First-principles data

Compound & Symmetry & Case & Method & Substitutional energy [eV] \\
\hline
In$_2$AlAs$_3$ & #8 & Pb at the Al position (Pb$_{Al}$), 1 in 5 & PET-OMAD-S (machine-learned potential) & 1.52 \\
ordered Hf$_{0.75}$Zr$_{0.25}$C & #47 & Sc at the Zr position (Sc$_{Zr}$), 1 in 4 & DFT (PBE) & 0.88 \\